Computed values

DFT (PBEsol) gives the band of the antisymmetric C-H stretch of CH3 bonded to N (the higher in wavenumber of 2 such; 6 modes per cell) at the reacting site after the step O-H* + SiMe2(NMe2)2 → O-SiMe(NMe2)2* + CH4 on hydroxylated α-cristobalite SiO2(101) (single silanols, 4.9 OH/nm²) (1.6 nm² cell) (remark: such values missed their lab check in r2SCAN+rVV10; the product may have lower forms) a harmonic vibrational frequency (intensity-weighted average) of 2995 cm⁻¹.